Computed values

Within GGA-PBE, a Li_{Cu} center (site 5 of 6) in Cu15Al4 (P4/mmm, tetragonal) (6.67% Li substitution) is found to have a density of states within about 0.4 eV of the Fermi level of 0.313 states/eV per atom. Within GGA-PBEsol, a Cd_{Sn} center in zeta′-Au5Sn (substitution level 1/4) (remark: doubtful) is found to have a density of states within about 0.4 eV of the Fermi level of 0.317 states/eV per atom. Within GGA-PBEsol, Si3C (P3m1, trigonal) is found to have a density of states within about 0.4 eV of the Fermi level of 0.189 states/eV per atom. A neutral W vacancy (next to 8 Al and 2 Pt) in W2PtCuAl8 (P4/mmm) (24-atom cell) was studied in PW91, where its density of states within about 0.4 eV of the Fermi level equals 0.357 states/eV per atom. Within PBE+D3, Ga2Al3 (C2/m, monoclinic) (remark: doubtful) is found to have a density of states within about 0.4 eV of the Fermi level of 0.371 states/eV per atom. Within GFN1-xTB (tight binding), MoNbSe4 (P-6m2, hexagonal) (remark: doubtful: it relaxed to a cell whose proportions differ from the given one's by over 8%) is found to have a density of states within about 0.4 eV of the Fermi level of 0.555 states/eV per atom. A Hg_{Si} center in Heusler Co2MnSi (Fm-3m, cubic) (substitution level 1/8) was studied in PW91, where its density of states within about 0.4 eV of the Fermi level equals 0.442 states/eV per atom, its net spin moment of the cell equals 38.01 μB and its largest spin moment on one atom equals 2.955 μB. An As_{Te} center in B2CTe (R3m, rhombohedral) (25% As substitution) was studied in GGA-PBE, where its density of states within about 0.4 eV of the Fermi level equals 0.179 states/eV per atom. cubic platinum dibismuthide was studied in r²SCAN, where its density of states within about 0.4 eV of the Fermi level equals 0.359 states/eV per atom. A neutral V_{Mn} center in rutile manganese dioxide (supercell of 24 atoms) was studied in GGA-PBEsol, where its density of states within about 0.4 eV of the Fermi level equals 0.480 states/eV per atom, its spin polarisation near the Fermi level equals -15.10 %, its net spin moment of the cell equals 3.471 μB and its largest spin moment on one atom equals 2.249 μB. C15 Laves phase BaPd2 (Fd-3m, cubic) was studied in r²SCAN, where its density of states within about 0.4 eV of the Fermi level equals 0.230 states/eV per atom. A neutral Si_{Cu} center in ZrCuSiAs (P4/nmm, tetragonal) (supercell of 32 atoms) was studied in GGA-PBE, where its density of states within about 0.4 eV of the Fermi level equals 0.316 states/eV per atom. Within PW91, a neutral v_{Fe} center in V2FePd (P4/mmm, tetragonal) (supercell of 32 atoms) is found to have a density of states within about 0.4 eV of the Fermi level of 1.194 states/eV per atom. Within LDA, Cu substituting for Ni in B20 NiSi (P213) (25% Cu) is found to have a density of states within about 0.4 eV of the Fermi level of 0.426 states/eV per atom. Within r²SCAN, Pd5AuAl9 (P31m, trigonal) (middle dopant pair) is found to have a density of states within about 0.4 eV of the Fermi level of 0.206 states/eV per atom and an interaction energy of the pair (negative for attraction) of 0.067 eV. Within GGA-PBE, a neutral V_{Ru} center (10-fold site) in Ru3Ga4 (P-1, triclinic) (supercell of 35 atoms) is found to have a density of states within about 0.4 eV of the Fermi level of 0.687 states/eV per atom.